Calculated properties

Crystal & Space group & Functional & Remark & E$_{form}$ [eV atom⁻¹] \\
\hline
Cu4Al & I4/m & r2SCAN & - & -0.16 \\
MgCdZnO$_3$ & P2/m, monoclinic & PBEsol & - & -1.65 \\
Ag$_2$Si$_4$Bi$_5$As & P1, triclinic & PBEsol & - & 0.32 \\
TaMoReS$_6$ & Cm, monoclinic & LDA & doubtful: it includes the strain energy of another functional's geometry & -1.15 \\
ordered FeSbSe$_{0.5}$S$_{0.5}$ & P$\bar{1}$, triclinic & PBEsol & - & -0.43 \\
Y$_4$CTe$_2$ & C2/m, monoclinic & LDA & doubtful: it includes the strain energy of another functional's geometry & -0.98 \\
Cd$_4$La$_3$GdPd$_8$ & R$\bar{3}$m, rhombohedral & r2SCAN & doubtful: it includes the strain energy of another functional's geometry & -0.70 \\
In4GaAlSb6 & C2 & r2SCAN & - & 0.02 \\
Hf$_4$AuZnC$_2$ & P$\bar{6}$m2, hexagonal & HSE06 & doubtful: it includes the strain energy of another functional's geometry & -0.68 \\
CaMnRhP$_2$ & I$\bar{4}$m2, tetragonal & MS-B86bl & doubtful: it includes the strain energy of another functional's geometry & -0.80 \\
Li$_2$CaMgBr$_6$ & R3, rhombohedral & PBEsol & - & -1.80 \\
CoPt$_2$Ni$_3$ & P$\bar{3}$m1, trigonal & r2SCAN+rVV10 & doubtful: it includes the strain energy of another functional's geometry & 0.00 \\
Ta$_2$ZnBr$_2$Cl$_4$ & C2/m, monoclinic & rev-vdW-DF2 & - & -1.02 \\
Ni$_3$RhAl$_8$ & Pm$\bar{3}$m, cubic & PBEsol & - & -0.49 \\
AgGaP$_2$S$_6$ & C2, monoclinic & PET-OMat-S+D3(BJ) (machine-learned potential) & - & -0.41 \\
ScTi$_2$N$_2$ & Immm, orthorhombic & PET-MAD-S 1.6 (machine-learned potential) & - & -1.76 \\
Ti2RuNi2Al5 & P4/mmm & HSE06 & doubtful: it includes the strain energy of another functional's geometry & -0.65 \\
La3In2 & Immm & HSE06 & doubtful: it includes the strain energy of another functional's geometry & -0.55 \\
Sr$_4$Ag$_4$Te$_3$SBr$_4$ & I4mm, tetragonal & PBEsol & - & -1.25 \\
AgIn & P2$_1$/m, monoclinic & PBEsol & - & -0.03 \\
ordered SrTa$_{0.5}$Nb$_{0.5}$O$_3$ & Fm$\bar{3}$m, cubic & r2SCAN & - & -3.15 \\
Ge$_3$As$_2$P & C2/m, monoclinic & PET-OMat-S+D3(BJ) (machine-learned potential) & doubtful: it relaxed to a cell whose proportions differ from the given one's by over 8% & -0.01 \\
PdTl$_2$Cl$_6$ & Fm$\bar{3}$m, cubic & HSE06 & - & -0.78 \\
Sc3In2Se6 & C2/m & PBEsol & - & -1.27 \\